Simulation summary

Task: estimate the HSE06 hybrid DFT result for beta-OsP4.
Answer: median optical excitation energy 5.217 eV

Q: What does DFT (PBEsol) give for a (001)-oriented film of ScSe2 (approx. thickness 10 Å, Te instead of the outermost Se)?
A: The electron affinity χ is 4.02 eV.

Task: estimate the HSE06 hybrid DFT result for the (101) surface of RhPd5 in P4/mmm (5.3 Å film).
Answer: calculated VBM–CBM gap 0.00 eV

Task: estimate the MACE-MPA-0 (machine-learned potential) result for a Cd(Pd) center in La4PdAg3 in #123 (1-in-4 replacement).
Answer: substitutional energy 1.00 eV

Q: What does HSE06 hybrid DFT give for an Al(Pb) center (site 2 of 2) in Pb4CdTe5 in #12 (1-in-12 replacement) (remark: doubtful: it includes the strain energy of another functional's geometry)?
A: The substitutional energy is 0.77 eV.

Q: What does optB88-vdW give for V14WMo in Cmmm?
A: The near-Fermi-level density of states (DOS, window half-width ≈ 0.4 eV) is 1.460 states/eV per atom.

Task: estimate the DFT (PBEsol) result for a (100) slab of ZnSeF in #5 (13.6 Å thick).
Answer: electron affinity χ 4.79 eV

Task: estimate the r2SCAN+rVV10 result for a neutral V(Al) center (site 2 of 4) in Sc3InAl4N8 in #8 (32-atom simulation cell) (remark: doubtful: the moment doesn't fit the electron count, so bands are partly filled on this k-mesh).
Answer: calculated largest energy gap near the Fermi level 0.993 eV and calculated highest occupied to lowest unoccupied eigenvalue gap 0.000 eV